First-principles data

Q: What does HISS give for H_i near the a-HfO₂/a-SiO₂ interface (on the a-HfO₂ side, 4.0 Å from interface 2, bonds: 1 O at charge +1, 3 Hf at charge -1) (remark: one site in one model; a metastable level in HSE06; the H stays a proton, with its electrons on the stack's own atoms; not converged with the cell's size; the same calculation in HSE06 missed its lab check)?
A: The (+1/0) charge transition level above the VBM of amorphous HfO₂ is 5.64 eV.